DFT results

Task: estimate the DFT-PBEsol result for Hf2SnO6 (P-3m1, #164).
Answer: theoretical minimum direct band gap 3.071 eV

Task: estimate the vdW-DF-C09 result for GaBP2 (R3m).
Answer: bulk modulus B 109 GPa

Q: What does DFT-PBEsol give for Nb4CN2 (I4/mmm, #139) ((001) plane strained biaxially by -0.75%)?
A: The average DOS within approximately ±0.2 eV of the Fermi level is 0.472 states/eV per atom.

Q: What does DFT-r2SCAN give for Mn2Co3Ni3 (Pmm2) (+2.25% shear strain between [100] and [001])?
A: The magnetic moment is 1.7 μB/atom.

Task: estimate the PW91 result for lutetium orthoniobate (LuNbO4) (P-4m2, #115) (16 GPa) (remark: doubtful).
Answer: average electron effective mass 0.56 m_0

Q: What does MACE-MPA-0 (machine-learned potential) give for Sr2SnNbO6 (P4/mmm, #123) (remark: without LO-TO splitting)?
A: The top zone-centre optical mode is 596 cm^-1.

Task: estimate the PET-OMAD-S (machine-learned potential) result for Y2InGaO6 (P-6m2) (at 6 GPa).
Answer: mean atomic volume 13 Å³/atom

Q: What does DFT-PBE give for Ga2AlP3 (Imm2, #44) ([001]–[100] shear strain: +6.75%)?
A: The mean nearest-neighbour (NN) spacing is 2.352 Å, the shortest Al–neighbor distance in the first coordination shell is 2.349 Å and the maximum first-shell bond length around aluminum is 2.417 Å.

Q: What does DFT-PBEsol give for rock-salt silver monochloride (Fm-3m, #225) ((110) plane strained biaxially by -3%)?
A: The total energy per atom referenced to zero strain is 4.498 meV atom⁻¹ and the average in-plane stress (σxx + σyy)/2 (tensile > 0) is -1.157 GPa.

Task: estimate the DFT-PBEsol result for a sheet of NbWTe4.
Answer: mean nearest-neighbour (NN) spacing 2.728 Å, distance between the outermost atomic planes 3.833 Å, a 3.535 Å, length of lattice vector b 6.127 Å and mean bond length between the Te site and its 3 nearest neighbours 2.752 Å

Task: estimate the DFT-PBEsol result for Hf4ZnSn (C2/m, #12) ((001) plane strained biaxially by -3%).
Answer: maximum first-shell bond length around tin 3.537 Å and lattice strain Δd/d0 of the (001) planes 3.882 %

Q: What does DFT-PBEsol give for RuPt (P4/mmm) (on the lattice of FeRu)?
A: The softest optical mode frequency at q = 0 (negative if unstable) is 254.2 cm^-1.

Q: What does DFT-PBEsol give for CoCuAl (P3m1, #156)?
A: The mean atomic volume is 12 Å³/atom.

Q: What does Tersoff (force field) give for ordered Ge0.75Si0.25 (R3m, #160) ((0001) plane strained biaxially by -2.25%)?
A: The softest optical mode frequency at q = 0 (negative if unstable) is 125.0 cm^-1.

Task: estimate the PBE0@PBE result for ordered Na0.5Li0.5S (P63/mmc, #194) (ε_[1-100] = +0.8%, uniaxial).
Answer: theoretical bandgap energy 2.7 eV

Task: estimate the PET-OMat-S (machine-learned potential) result for ordered In0.4Ga0.6As0.6P0.4 (R3m, #160).
Answer: mean atomic volume 25 Å³/atom